First-principles data

formula  system  theory  remark  energy required to remove the adatom from the surface to vacuum as a free atom [eV]
single Mg atom adsorbed on monolayer 1T-SnS₂  adsorbate–surface reactions permitted  HSE06+D3(BJ)//r²SCAN+rVV10  the same calculation in r2SCAN+rVV10 missed its lab check; it reacts with the surface, and a lower structure may well be missing  2.38
single Pt adatom on bare rutile TiO2(110)  unreacted with the surface  HSE06+D3(BJ)//r²SCAN+rVV10  the same calculation in r2SCAN+rVV10 missed its lab check; depends on the slab's thickness  2.28
a single Co adatom on α-cristobalite SiO2(101) with 2.4 OSiMe3 and 2.4 OH per nm²  unreacted with the surface  HSE06+D3(BJ)//r²SCAN+rVV10  the same calculation in r2SCAN+rVV10 missed its lab check; may include a change of the surface itself; an atom lies within the surface  0.59
single Zn adatom on Si(111):CH₃ with every top Si atom bearing one CH₃  unreacted with the surface  PBEsol  the same calculation in r2SCAN+rVV10 missed its lab check  0.04